ferroelectric LiNbO<sub>3</sub> (space group R3c), vanadium substitutional on Nb / HSE06 / nearest-neighbour distance d<sub>NN</sub> of V (neighbour: O), charge 0: 1.70 Å / V dopant offset from the lattice site at q = 0: 0.09 Å / nearest-neighbour distance d<sub>NN</sub> of V (neighbour: O), charge -1: 1.71 Å / V dopant offset from the lattice site at q = -1: 0.07 Å / nearest-neighbour distance d<sub>NN</sub> of V (neighbour: O), charge -2: 1.94 Å / V dopant offset from the lattice site at q = -2: 0.09 Å
Ge(111) with a full H monolayer, one per outermost Ge, plus 1.6 adsorbed O per nm², reaction H2O(g) → O(surface) + H2(g), cell area 1.25 nm² / rev-vdW-DF2//r²SCAN+rVV10 (remark: r2SCAN+rVV10 missed its lab check on metals) / ΔE<sub>r</sub> averaged over coverage from 0 to this value: -0.10 eV
Cl/Cu(111) with 9.1 Cl per nm² added to the bare surface, one impact of a neutral 35 eV Ar atom, 0° incidence, aimed 0.1 Å from the midpoint of the widest opening between the uppermost atoms, line of flight 0.09 Å from a Cu atom lying 0.5 Å beneath the top and 1.39 Å from another Cu atom lying 2.5 Å beneath the top, T<sub>slab</sub> = 0 K, depths below the topmost host atom (negative above) / r²SCAN molecular dynamics (remark: one trajectory, not a mean) / lattice kinetic energy of the slab at time 1 fs: 0.00 eV / lattice kinetic energy of the slab at time 6 fs: 0.00 eV / lattice kinetic energy of the slab at time 11 fs: 0.00 eV / lattice kinetic energy of the slab at time 16 fs: 0.00 eV / lattice kinetic energy of the slab at time 21.4 fs: 0.86 eV / lattice kinetic energy of the slab at time 23.9 fs: 6.80 eV
gallium zinc oxide (amorphous, 2 Ga per 1 Zn), O vacancy (charge +1; the missing O was bonded to 3 Ga; nearest metals Ga at 1.6 Å, Ga at 2.1 Å, Ga at 2.2 Å, Ga at 3.1 Å and Zn at 3.3 Å) / HSE06 on r²SCAN geometries (remark: not checked against measurements; a learned potential made the glass; this form is never the stable one in HSE06) / In, Ga and H hyperfine-induced ESR width (SD of the full spectrum about its centre): 89.3 mT / root-mean-square width of the entire electron spin resonance spectrum arising from indium, gallium and hydrogen hyperfine interactions (neglecting the nucleus that broadens it most): 11.1 mT / spin-density participation ratio normalised to a cell of about 170 atoms: 0.032
the reaction TiCpCl3* → TiCpCl2* + Cl* on Al-terminated Al3Ti(110) precovered with 17.1 H per nm², 1.4 nm² cell / optB88-vdW//rev-vdW-DF2 (remark: the same calculation in rev-vdW-DF2 missed its lab check on clean surfaces' barriers; the layer rearranges into a higher form than its reference, and a lower one may exist; the search may have missed a lower arrangement of the layer) / E<sub>a</sub> from the adsorbed reactant: 0.23 eV
cation-anion co-doped m-ZrO<sub>2</sub> (P21/c), Al on 6.25% of cation sites, Cl on 3.12% of anion sites, relaxed lattice parameters and positions (zero stress), one Zr<sub>30</sub>Al<sub>2</sub>O<sub>62</sub>Cl<sub>2</sub> SQS, no configurational averaging / r²SCAN+rVV10 / effective coordination number of Cl: 2.8 / average length of bonds to Cl: 2.405 Å
α-cristobalite SiO2(101) with 4.9 F per nm², ligand transfer F* + HfCl4 → Cl* + HfFCl3, which hands Cl to a top Si atom (originally bonded to 3 O and 1 F), 1.63 nm² cell / r²SCAN+rVV10 / Bader atomic charge of the reacting silicon atom in the transition-state structure: 3.31 e / Bader atomic charge of the reacting fluorine atom in the transition-state structure: -0.83 e / Bader atomic charge of the reacting hafnium atom in the transition-state structure: 2.50 e / Bader atomic charge of the reacting chlorine atom in the transition-state structure: -0.70 e
the reaction ZrBr2* + H* → ZrBr* + HBr* on Al-terminated D023-ZrAl3(110) / optB88-vdW//rev-vdW-DF2 (remark: the same calculation in rev-vdW-DF2 missed its lab check) / E<sub>a</sub> relative to separately adsorbed reactants: 2.03 eV
indium gallium oxide (amorphous, 3 In per 1 Ga), O atom (bonded to 2 In and 1 Ga; 2.59 Å from the defect) at an O vacancy holding one H (charge +1; as H on metal; the missing O was bonded to 3 In and 1 Ga; nearest metals In at 2.0 Å, In at 2.4 Å, Ga at 2.5 Å, In at 2.6 Å and In at 2.8 Å) / LAK on r²SCAN geometries (remark: such values missed their lab check; a learned potential made the glass; includes a lasting rearrangement of the glass) / ¹⁷O quadrupole coupling C_Q (eQV_zz/h): 4.83 MHz
baddeleyite (ZrO<sub>2</sub>), O interstitial (O<sub>i</sub>), spin-polarized, total moment 1 μB at charge state -1 and 0 μB at charge state -2 / HISS (remark: one charge is never the lowest (negative U); the host also self-traps holes; from an extrapolated curve; such barriers missed their lab check, and real ones can be far lower) / classical thermal barrier for hole capture from the 1D configuration-coordinate model, starting charge state -2: 0.14 eV
indium gallium oxide (amorphous, 1 In per 1 Ga), In atom (bonded to 4 O; 3.57 Å from the defect) at an O vacancy with one H 2.5 Å away (charge -1; as H on metal; the missing O was bonded to 3 In; the metals nearest to the vacant site are In at 1.6 Å, In at 1.9 Å, In at 2.2 Å, Ga at 3.2 Å and In at 3.5 Å) / r2SCAN (remark: not checked against measurements; a learned potential made the glass; metals trap two of the electrons, and in HSE06 such forms are almost never as stable as charge +1; without the cell's charged background, about 0.2 eV higher per unit of positive charge; with the core hole its sign may differ) / In 1s binding energy shift without final-state effects, relative to the In average in the defect-free film: -0.47 eV / In 1s binding energy shift in the initial-state approximation, relative to the same atom without the defect: 0.02 eV
AlN, Ca–Sc complex (Ca<sub>Al</sub>–Sc<sub>Al</sub>), charge 0, spin 1/2, about C1 symmetry, nucleus: Al with 4 N at 1.85 to 1.90 Å, 1.9 Å from the atom with the most spin / r²SCAN on HSE06 geometries / aluminum-27 nuclear quadrupole coupling eQV_zz/h: 5.55 MHz / net spin within the atom's Voronoi cell: -0.006 electrons
the gas-phase dissociative electron attachment e⁻ + Ru(allyl)Br(CO) → Ru(allyl)Br⁻ + CO / CCSD(T)//ωB97X-D3(BJ) (remark: not checked against measurements; some of this molecule's thresholds have a large triples correction) / thermochemical threshold at 0 K: 0.22 eV
SiH2I adsorbed on Ru/Si-terminated CsCl-type RuSi(110) precovered with 5.1 I per nm², 0.97 nm² cell / optB88-vdW//rev-vdW-DF2 (remark: the same calculation in rev-vdW-DF2 missed its lab check on clean surfaces) / ΔE<sub>form</sub> with SiH<sub>4</sub>, HI and H<sub>2</sub> gases as the energy reference: -1.32 eV / shift in adsorption energy vs. the clean surface (positive if weaker): 0.94 eV
indium gallium oxide (amorphous, 1 In per 5 Ga), H atom (neighbours In at 1.89 Å (which has 4 O), In at 2.01 Å (5 O); nearest O at 2.40 and 2.51 Å) at an O vacancy holding one H (charge -1; as H on metal; the missing O was bonded to 1 In and 2 Ga; nearest metals Ga at 1.6 Å, In at 1.7 Å, Ga at 2.2 Å, Ga at 3.3 Å and In at 3.4 Å) / LAK on r²SCAN geometries (remark: such values missed their lab check, which had only other elements; a learned potential made the glass; metals trap two of the electrons, and in HSE06 such forms are almost never as stable as charge +1; includes a lasting rearrangement of the glass) / ²H quadrupole coupling constant C_Q: 0.038 MHz / quadrupole asymmetry parameter η: 0.80
amorphous 2:3:1 indium-gallium-zinc oxide, Zn atom (bonded to 5 O; 3.74 Å from the defect) at interstitial H (charge -1; as H on metal; nearest metals Ga at 1.5 Å, Ga at 2.5 Å, Ga at 2.7 Å, In at 2.9 Å and In at 3.2 Å) / LAK on r²SCAN geometries (remark: such values missed their lab check; a learned potential made the glass; usually not the lowest form at this charge) / ⁶⁷Zn quadrupolar coupling constant C_Q: 23.7 MHz